Simulation summary

NbTa<sub>2</sub>C<sub>3</sub> [P-3m1] by LDA -> elastic constant C33 595.6 GPa, elastic constant C44 280.8 GPa
Au3PS3 [R3c] by GGA-PBEsol -> elastic constant C33 44.12 GPa, elastic constant C44 8.51 GPa, highest zone-centre vibration of the computed cell 415.5 cm⁻¹, Poisson's ratio (Hill average) 0.396, longitudinal speed of sound in a polycrystal 2.353 km/s, transverse speed of sound in a polycrystal 0.978 km/s
VTi<sub>2</sub>CN<sub>2</sub> [P3m1] by GGA-PBEsol -> elastic constant C33 542.0 GPa, elastic constant C44 229.2 GPa
NiRuZrSi<sub>2</sub> [I-4m2] by GGA-PBE -> elastic constant C33 320.7 GPa, elastic constant C44 90.43 GPa
NbSi2C3 [P3m1] by GGA-PBEsol -> elastic constant C33 424.3 GPa, elastic constant C44 3.01 GPa
Sn<sub>2</sub>RbKO<sub>3</sub> [R-3m] by LDA -> elastic constant C33 57.31 GPa, elastic constant C44 17.47 GPa, highest zone-centre vibration of the computed cell 719.2 cm⁻¹, Poisson's ratio (Hill average) 0.205, longitudinal speed of sound in a polycrystal 3.787 km/s, transverse speed of sound in a polycrystal 2.307 km/s
TiZrHfSiO<sub>8</sub> [I-4m2] by GGA-PBE -> elastic constant C33 410.8 GPa, elastic constant C44 54.58 GPa, highest zone-centre vibration of the computed cell 923.7 cm⁻¹, energy of mixing from Hf2TiSiO8 and Zr2TiSiO8 in the I-4m2 structure 2.604 meV/atom, Poisson's ratio (Hill average) 0.336, longitudinal speed of sound in a polycrystal 7.316 km/s
PdFeZrSi<sub>2</sub> [I-4m2] by GGA-PBE -> elastic constant C33 306.5 GPa, elastic constant C44 85.95 GPa, Poisson's ratio (Hill average) 0.282, longitudinal speed of sound in a polycrystal 6.493 km/s, transverse speed of sound in a polycrystal 3.579 km/s, elastic Debye temperature 483.0 K